Computed values

Within r2SCAN+U, MgMnF4 [Cm] is found to have a minimum Mg–F interatomic distance of 1.98 Å and a minimum Mn–F interatomic distance of 2.05 Å.
Within r2SCAN+rVV10, monoclinic Pu$_{2}$LiRbBr$_{8}$ [P2/m] is found to have a minimum Li–Br interatomic distance of 2.70 Å, a minimum Pu–Br interatomic distance of 2.81 Å and a minimum Rb–Br interatomic distance of 3.24 Å.
Within r2SCAN+rVV10, C6H4Br2S [P21/c] is found to have a minimum C–H interatomic distance of 1.08 Å, a nearest-neighbour spacing d(C–C) of 1.34 Å, a minimum C–S interatomic distance of 1.71 Å and a minimum C–Br interatomic distance of 1.88 Å.
rhombohedral NpNa$_{4}$Sb$_{3}$Te$_{8}$ [R-3m] was studied in r2SCAN+rVV10, where its minimum Sb–Te interatomic distance equals 3.09 Å, its minimum Np–Te interatomic distance equals 3.14 Å and its minimum Na–Te interatomic distance equals 3.18 Å.
Nb2Ni9Cu [P4/mmm] was studied in r2SCAN, where its minimum Nb–Ni interatomic distance equals 2.49 Å, its minimum Ni–Cu interatomic distance equals 2.49 Å and its nearest-neighbour spacing d(Ni–Ni) equals 2.49 Å.
cubic ZnCu$_{5}$O$_{8}$ [F-43m] was studied in r2SCAN, where its minimum Cu–O interatomic distance equals 1.93 Å and its minimum Zn–O interatomic distance equals 1.94 Å.
monoclinic PuLa$_{2}$K$_{3}$S$_{6}$ [C2/m] was studied in r2SCAN+rVV10, where its minimum Pu–S interatomic distance equals 2.83 Å, its minimum La–S interatomic distance equals 2.90 Å and its minimum K–S interatomic distance equals 3.20 Å.
orthorhombic C$_{20}$H$_{10}$N$_{4}$O$_{4}$ [Cmce] was studied in r2SCAN+rVV10, where its minimum C–H interatomic distance equals 1.08 Å, its minimum C–O interatomic distance equals 1.21 Å, its minimum C–N interatomic distance equals 1.34 Å and its nearest-neighbour spacing d(C–C) equals 1.39 Å.
Mg2Pt5ZnSi2 [P4/mbm] was studied in r2SCAN, where its minimum Pt–Si interatomic distance equals 2.42 Å, its minimum Mg–Si interatomic distance equals 2.62 Å and its minimum Pt–Zn interatomic distance equals 2.68 Å.
Within r2SCAN, trigonal AcInP$_{2}$O$_{8}$ [P-3] is found to have a minimum P–O interatomic distance of 1.54 Å, a minimum In–O interatomic distance of 2.13 Å and a minimum Ac–O interatomic distance of 2.76 Å.
tetragonal GaZn$_{4}$Au$_{3}$ [P4/mmm] was studied in r2SCAN, where its minimum Au–Ga interatomic distance equals 2.69 Å, its nearest-neighbour spacing d(Zn–Zn) equals 2.71 Å and its minimum Au–Zn interatomic distance equals 2.73 Å.
orthorhombic ThLiRbTe$_{3}$ [Cmcm] was studied in r2SCAN+rVV10, where its minimum Li–Te interatomic distance equals 2.76 Å, its minimum Th–Te interatomic distance equals 3.13 Å and its minimum Rb–Te interatomic distance equals 3.65 Å.
rhombohedral Hg$_{2}$AgI [R3m] was studied in r2SCAN+rVV10, where its minimum Ag–Hg interatomic distance equals 2.82 Å and its minimum Ag–I interatomic distance equals 2.83 Å.
Within r2SCAN, GaRuSbO6 [P42nm] is found to have a minimum Ga–O interatomic distance of 1.96 Å, a minimum Ru–O interatomic distance of 1.97 Å and a minimum Sb–O interatomic distance of 1.99 Å.
Bi3Mg2Nb3O14 [R-3m] was studied in r2SCAN, where its minimum Mg–O interatomic distance equals 1.95 Å, its minimum Nb–O interatomic distance equals 1.96 Å and its minimum Bi–O interatomic distance equals 2.36 Å.
Within r2SCAN, cubic In$_{2}$Rh$_{3}$La$_{5}$ [I2$_{1}$3] is found to have a minimum Rh–In interatomic distance of 2.84 Å and a minimum La–Rh interatomic distance of 2.86 Å.